Calculated properties

| crystal | symmetry | case | functional | remark | formation enthalpy [eV] |
|---|---|---|---|---|---|
| K<sub>2</sub>TlSbCl<sub>6</sub> | #146 | neutral potassium vacancy (site 2 of 2), 30-atom supercell, referenced to the pure elements | PET-OMat-S+D3(BJ) (machine-learned potential) | - | 3.98 |
| Sr<sub>3</sub>YPt<sub>8</sub> | #8 | neutral strontium vacancy (next to 12 Pt and 4 Sr), 36-atom supercell, referenced to the pure elements | HSE06 | doubtful: it includes the strain energy of another functional's geometry | 1.65 |
| KBa<sub>3</sub>Nb<sub>4</sub>O<sub>12</sub> | #123 | neutral niobium self-interstitial, 40-atom supercell, referenced to the pure elements | vdW-DF-cx | doubtful: it includes the strain energy of another functional's geometry | 6.54 |
| MgRh<sub>2</sub>Al | #225 | neutral oxygen interstitial defect, 32-atom supercell, referenced to the pure elements | r2SCAN | - | -0.14 |
| Ga<sub>3</sub>AlNAs<sub>3</sub> | #6 | neutral aluminum-on-gallium antisite defect (site 3 of 3), 32-atom supercell, referenced to the pure elements | r2SCAN | - | -0.72 |
| Ti<sub>2</sub>PdN | #166 | neutral palladium vacancy, 28-atom supercell, referenced to the pure elements | HSE06 | doubtful: it includes the strain energy of another functional's geometry | 3.10 |
| Zr<sub>2</sub>AuAg | #123 | neutral carbon interstitial defect, 32-atom supercell, referenced to the pure elements | MS1 | doubtful: it includes the strain energy of another functional's geometry | -0.30 |
| Cd<sub>5</sub>Sn<sub>3</sub>Se<sub>8</sub> | #166 | neutral cadmium vacancy (site 2 of 3), 32-atom supercell, referenced to the pure elements | PBEsol | - | 0.87 |
| ZrTeSe<sub>4</sub> | #12 | neutral zirconium vacancy, 36-atom supercell, referenced to the pure elements | r2SCAN+rVV10 | doubtful: it includes the strain energy of another functional's geometry | 6.82 |
| La<sub>2</sub>Zn<sub>2</sub>In | #127 | neutral indium vacancy, 30-atom supercell, referenced to the pure elements | HSE06 | doubtful: it includes the strain energy of another functional's geometry | 2.31 |
| Cd<sub>2</sub>Hg<sub>3</sub>ZnSe<sub>6</sub> | #156 | neutral mercury vacancy (site 2 of 3), 36-atom supercell, referenced to the pure elements | AM05 | doubtful: it includes the strain energy of another functional's geometry | 2.25 |
| SrRhZnIn | #160 | neutral rhodium-on-indium antisite defect, 32-atom supercell, referenced to the pure elements | SOGGA11 | doubtful: it includes the strain energy of another functional's geometry | 0.38 |